Simulation summary

According to r2SCAN meta-GGA, Pd2ZnBi (space group P4/mmm) has a Bi 6p orbital occupancy per atom of 3.2 and a mean energy of the filled bismuth 6p states measured from the Fermi level of -3.79 eV.

According to r2SCAN meta-GGA, Y2Mg3Au9 (space group C222) has an imaginary part of the interband dielectric function at 3 eV of 10 and an imaginary part of the interband dielectric function at 5 eV of 5.6.

At the r2SCAN meta-GGA level, Sc6Ga2C (space group P4/mmm) shows a mean atomic volume of 19.4 Å³/atom.

According to r2SCAN meta-GGA, CaAg3Ge2 (space group Immm) has a mean interband ε″ (800–2500 nm) of 26.

At the r2SCAN meta-GGA level, MgAgGa2 (space group I4/mmm) shows a volume-normalized absorption cross section of a small nanosphere in water (400–700 nm) of 6.3 μm²/μm³ and a volume-normalized absorption cross section of a small nanosphere in water (700–1350 nm) of 1.6 μm²/μm³.

At the r2SCAN+rVV10 level, C12H8CuI2N2O4 (space group P21/c) shows an average volume of nitrogen atoms by Bader partitioning of 12.7 Å^3, an average volume of hydrogen atoms by Bader partitioning of 5.9 Å^3, an average volume of copper atoms by Bader partitioning of 11.5 Å^3, an average volume of carbon atoms by Bader partitioning of 10.0 Å^3, an average volume of oxygen atoms by Bader partitioning of 16.5 Å^3 and an average volume of iodine atoms by Bader partitioning of 48.9 Å^3.

According to r2SCAN meta-GGA, La3ZnAlS7 (space group P63) has a shortest Al–S bond length of 2.23 Å, a shortest Zn–S bond length of 2.24 Å and a shortest La–S bond length of 2.87 Å.

At the r2SCAN meta-GGA level, In12Ga4Rh2O15 (space group Pmn21) shows an electron effective mass along a of 0.42 m_0, a conduction-band effective mass along b of 0.59 m_0 and an electron effective mass along c of 6.5 m_0.

According to r2SCAN meta-GGA, CuNbSe2 (space group P63mc) has a real permittivity ε′ at 633 nm of 10 and an optical dielectric constant (imaginary part, 633 nm) of 15.

According to r2SCAN+rVV10, C18H15Cl3O2 (space group P-1) has an average volume of carbon atoms by Bader partitioning of 10.5 Å^3, an average volume of hydrogen atoms by Bader partitioning of 5.9 Å^3, an average volume of oxygen atoms by Bader partitioning of 14.3 Å^3 and an average volume of chlorine atoms by Bader partitioning of 32.8 Å^3.

At the r2SCAN meta-GGA level, Zr3PdPt2Zn2In (space group Amm2) shows an orbital-resolved DOS at EF for Zr 4d (eV⁻¹ per Zr atom) of 0.86, an orbital-resolved DOS at EF for Pd 4d (eV⁻¹ per Pd atom) of 0.17, an orbital-resolved DOS at EF for Pt 5d (eV⁻¹ per Pt atom) of 0.17, an orbital-resolved DOS at EF for Zn 3d (eV⁻¹ per Zn atom) of 0.009, an orbital-resolved DOS at EF for In 5s (eV⁻¹ per In atom) of 0.051 and an orbital-resolved DOS at EF for In 5p (eV⁻¹ per In atom) of 0.50.

According to r2SCAN+U, BaLaBiNiO6 (space group P1) has a shortest Ni–O bond length of 2.06 Å, a shortest Bi–O bond length of 2.09 Å, a shortest La–O bond length of 2.45 Å and a shortest Ba–O bond length of 2.62 Å.

At the r2SCAN meta-GGA level, PdAu2Zn6 (space group C2/m) shows an imaginary part of the interband dielectric function at 0.5 eV of 64, an imaginary part of the interband dielectric function at 0.75 eV of 44, an imaginary part of the interband dielectric function at 1 eV of 34, an imaginary part of the interband dielectric function at 1.25 eV of 24, an imaginary part of the interband dielectric function at 1.5 eV of 21 and an imaginary part of the interband dielectric function at 2 eV of 23.

According to r2SCAN meta-GGA, AgNO3 (space group R-3c) has a non-SOC r2SCAN band gap of 2.06 eV.

According to r2SCAN+rVV10 shifted to the HSE06 gap, C7H7N5O3 (space group P-1) has a photon energy hν at the 1 per micron onset of direct absorption of 4.16 eV, a calculated optical absorption onset relative to Eg of 0.09 eV, a photon energy hν at the 10 per micron onset of direct absorption of 4.45 eV, a linear absorption coefficient (direct transitions, 589 nm) of 0.00 per μm and an ideal solar conversion efficiency of a 0.5 micron thick PV cell without phonon-assisted absorption of 0.0 %.

At the r2SCAN meta-GGA level, La2MgZn3Ge4 (space group P-4m2) shows an imaginary part of the interband dielectric function at 0.5 eV of 46, an imaginary part of the interband dielectric function at 0.75 eV of 33, an imaginary part of the interband dielectric function at 1 eV of 21, an imaginary part of the interband dielectric function at 1.25 eV of 25, an imaginary part of the interband dielectric function at 1.5 eV of 25 and an imaginary part of the interband dielectric function at 2 eV of 25.